Calculated properties

r²SCAN predicts that Pt2PdCa2 (Immm) has an energy of formation of -0.92 eV per atom.
vdW-DF3-opt2 predicts that TaS2 (P63mc) has an energy of formation of -1.14 eV per atom. In the lab, TaS2 (hexagonal) shows a formation enthalpy of -354 kJ/mol (298 K).
r²SCAN gives zinc aluminate spinel (Fd-3m) an energy of formation of -2.90 eV per atom. Experimentally, it has a formation enthalpy of -3.06 eV/atom (cubic).
r²SCAN predicts that FeSi-type cobalt monogermanide has an energy of formation of -0.02 eV per atom.